Formula; System; Method; Remark; ¹¹⁵In Fermi contact hyperfine coupling [MHz]; Smallest-magnitude principal value of the ¹¹⁵In hyperfine tensor [MHz]; Principal value of A(¹¹⁵In) with the second-largest magnitude [MHz]; Principal ¹¹⁵In hyperfine coupling constant of greatest magnitude [MHz]
amorphous phase of InGaZnO4 (3 K/ps quench); "In atom (neighbours O at 2.05, 2.14, 2.15, 2.15 and 2.31 Å; nearest metal Zn at 2.97 Å; 2.11 Å from the defect) with the most spin in its sphere at an O vacancy holding one H (charge 0; as H on metal; the missing O was bonded to 3 In; nearest metals In at 2.1 Å, In at 2.1 Å, In at 2.2 Å, Zn at 2.9 Å and Ga at 3.5 Å)"; HSE06 on r2SCAN geometries; "not checked against measurements; a learned potential made the glass; it may ionize in a larger cell; this method's Ga and In couplings were 30 to 70% too small in two measured radicals; the isotropic part lacks core polarization; this form is never the stable one in HSE06"; 1239; 1190; 1192; 1334